When MnMgRb2F6 [P4/mmm] (+1% (001) biaxial strain) is calculated with HSE06 (remark: not the ground state), the length of lattice vector a is 5.951 Å, the c is 4.153 Å, the crystallographic density D_x is 4.111 g cm⁻³, the mean nearest-neighbour (NN) spacing is 2.230 Å, the minimum first-shell coordination distance d_min of Mn is 2.076 Å and the longest Mn–X distance (X = first-shell neighbor) is 2.177 Å.
We ran PBEsol+DMFT on MoLaO4 [I41/a] and found that its maximum dynamically screened moment of a d shell in the paramagnetic state is 0.840 μB and its highest instantaneous on-site magnetic moment of the d electrons is 1.636 μB.
When InGeSb [R3m] is calculated with PET-OMAD-S (machine-learned potential), the volume is 25.7 Å³ per atom.
We ran HISS on Al5Ru2Ta [I4/mmm] and found that its electronic DOS in a window of about ±0.2 eV centered on the Fermi energy is 0.473 states/eV per atom.
We ran r²SCAN on Ga4Ir2Sc [R-3m] and found that its elastic stiffness coefficient c33 is 246.2 GPa, its elastic stiffness coefficient c44 is 36.77 GPa, its Poisson's ratio (Voigt–Reuss–Hill average) is 0.366, its longitudinal sound velocity v_l (polycrystalline) is 4.543 km s⁻¹, its transverse acoustic velocity v_T in polycrystalline form is 2.090 km s⁻¹ and its θ_D from elastic constants is 278.1 K.
When LiAuH2S2 [Pm] (at 9 GPa) is calculated with PBEsol, the CBM effective mass is 0.39 m_0.
In the lab, LaCoO3 (R-3c) shows a band gap of 0.8 eV (perovskite, approximate value). We ran HSE06 on LaCoO3 [R-3c] and found that its calculated band gap is 2.63 eV.
When CaF2 [Fm-3m] (-0.5% uniaxial strain along [111]) is calculated with mBJ, the CBM effective mass is 3.30 m_0.
When Pt3RhCoLa [Imma] is calculated with mBEEF (remark: not the ground state), the calculated band gap is 0.00 eV.
We ran r2SCAN+rVV10 on Cr5B3 [I4/mcm] (+0.75% biaxial strain in the (001) plane) and found that its electronic DOS in a window of about ±0.4 eV centered on the Fermi energy is 0.768 states/eV per atom.
We ran HSE06 on Sb3NbO7 [C2221] (remark: doubtful: it includes the strain energy of another functional's geometry) and found that its formation energy from the elements is -1.64 eV/atom.
When In2Ag2MgSr [P-3m1] (+1% (0001) biaxial strain) is calculated with BLYP, the electronic DOS in a window of about ±0.2 eV centered on the Fermi energy is 0.436 states/eV per atom.
We ran HSE06 on Ni7LuCa2P3 [I-4m2] (in the unit cell of Ca2LuPt7P3) and found that its electronic DOS in a window of about ±0.4 eV centered on the Fermi energy is 0.406 states/eV per atom.
We ran SCAN on NbTlNa2O4 [I-42m] and found that its formation energy from the elements is -2.12 eV/atom.
When MoTaC2 [P-6m2] is calculated with AM05, the electronic DOS in a window of about ±0.2 eV centered on the Fermi energy is 0.513 states/eV per atom and the Fermi-surface average of v_F is 3.729 10⁵ m/s.
We ran rev-vdW-DF2 on S [C2/c] and found that its CBM effective mass is 0.67 m_0.
We ran r²SCAN on ordered Hf0.5Zr1.5PbAs [P-3m1] (ordered, space group P-3m1, 17% unlike pairs) and found that its volume is 22.8 Å³ per atom.
When zinc-blende MgSe [F-43m] ([001]–[110] shear strain: +1.12%) is calculated with PBEsol, the harmonic mean of the directional hole effective masses is 0.493 m_0, the elastic strain energy is 0.234 meV atom⁻¹ and the tangential stress is 0.252 GPa.
We ran PBEsol on AgZn2InSe4 [Pm] and found that its VRH shear modulus G is 18.51 GPa, its VRH-averaged elastic modulus E is 50.13 GPa, its Poisson's ratio (Voigt–Reuss–Hill average) is 0.354, its longitudinal sound velocity v_l (polycrystalline) is 3.826 km s⁻¹, its transverse acoustic velocity v_T in polycrystalline form is 1.819 km s⁻¹ and its θ_D from elastic constants is 208.8 K.
We ran GW (G₀W₀@r2SCAN) on Te2Se [R3m] and found that its calculated E_g^dir is 0.998 eV.
We ran PET-OMat-S (machine-learned potential) on IrRhBaSi2 [I-4m2] and found that its VRH shear modulus G is 47.73 GPa, its VRH-averaged elastic modulus E is 116.1 GPa, its elastic stiffness coefficient c11 is 179.6 GPa, its elastic stiffness coefficient c12 is 68.53 GPa, its elastic stiffness coefficient c13 is 40.12 GPa and its elastic stiffness coefficient c33 is 61.06 GPa.
We ran PBEsol on NiMg2O3 [Immm] and found that its total magnetic moment per atom is 0.00 Bohr magnetons per atom.
We ran Stillinger-Weber (force field) on Zn2HgTe3 [Cc] and found that its bulk modulus is 49 GPa.
When CoFe2La6Ba3 [P-31m] is calculated with PBEsol, the elastic stiffness coefficient c33 is 28.60 GPa, the elastic stiffness coefficient c44 is 7.10 GPa, the Poisson's ratio (Voigt–Reuss–Hill average) is 0.316, the longitudinal sound velocity v_l (polycrystalline) is 2.440 km s⁻¹, the transverse acoustic velocity v_T in polycrystalline form is 1.266 km s⁻¹ and the θ_D from elastic constants is 130.7 K.
When chalcopyrite InAgS2 is calculated with revTPSS (remark: doubtful: it includes the strain energy of another functional's geometry), the formation energy from the elements is -0.34 eV/atom.
When Cu4Zr6HfY [I4mm] is calculated with HSEsol, the electronic DOS in a window of about ±0.4 eV centered on the Fermi energy is 0.450 states/eV per atom.
When ReFe5Ni [R3m] is calculated with PBEsol, the electronic DOS in a window of about ±0.2 eV centered on the Fermi energy is 1.338 states/eV per atom, the spin polarization around the Fermi energy is -2.32 % and the maximum local spin moment is 2.462 μB.
When InB3P3As [Cm] (-1% (001) biaxial strain) is calculated with PBEsol, the calculated band gap is 0.00 eV.
We ran r²SCAN on CrPd2Cu6 [C2/m] (remark: doubtful: it includes the strain energy of another functional's geometry) and found that its formation energy from the elements is -0.04 eV/atom.
We ran r²SCAN on Al6GaSb4As3 [R3m] (+3% biaxial strain parallel to (0001), zero out-of-plane strain) and found that its calculated band gap is 0.44 eV.
When UCs2O4 [I4/mmm] (+2.25% (001) biaxial strain) is calculated with r²SCAN, the ε(0) is 15.0.
Experiment gives unstrained SnS2 (P-3m1) a refractive index of 2.16 (at 589 nm, least principal value). When 4H-SnS2 [P63mc] (+1% uniaxial strain along [11-20]) is calculated with r2SCAN+D3(BJ), the energy at which optical absorption first reaches 10 per micrometre is 2.704 eV, the reflectivity at 589 nm is 25.77 %, the real part of the complex refractive index at 589 nm is 3.062, the extinction coefficient κ (λ = 589 nm) is 0.029, the real part of the complex refractive index at 193 nm is 2.473 and the extinction coefficient κ (λ = 193 nm) is 2.374.